First-principles data

Calculations on GaIn4N4Sb (R3m) with r2SCAN+D3(BJ) yield a volume per atom of 17.7 Å3/atom.

Calculations on In3Ir2TiZr2 (Amm2) with PET-OMat-S (machine-learned potential) yield a volume per atom of 19.6 Å3/atom.

With r2SCAN+rVV10, we obtain for GaNi2Sb (P-6m2) a volume per atom of 15.3 Å3/atom.

With rVV10, we obtain for AlPd2SrTi (I-4m2) a volume per atom of 21.1 Å3/atom.

Calculations on Ba2LiO6Ru (Fm-3m) with MACE-MPA-0 (machine-learned potential) yield a volume per atom of 13.7 Å3/atom.

Calculations on SnSiO4 (P2221) with r2SCAN yield a volume per atom of 17.7 Å3/atom.

With HSE06, we obtain for As2Cd2PSbSi2 (C2) a volume per atom of 24.7 Å3/atom.

Calculations on Ta3In (Pm-3n) with r2SCAN+SOC yield a volume per atom of 18.6 Å3/atom.